When Ta3NbRu2 (P1) is calculated with PBEsol, the volume per atom is 16.2 Å³/atom. When Mg2MnAs2O8 (P-1) is calculated with PBEsol, the largest local magnetic moment (spin contribution) is 4.439 μB. We ran r2SCAN on Al2Co2Ti (R3m, rhombohedral) (-1% uniaxial strain along [0001]) and found that its near-Fermi-level density of states (DOS, window half-width ≈ 0.2 eV) is 0.852 states/eV per atom, its near-E_F spin polarization is -35.06 % and its largest local magnetic moment (spin contribution) is 1.045 μB. When Au7Ir (Fm-3m, cubic) is calculated with HSE06, the ΔE_f is 0.19 eV per atom.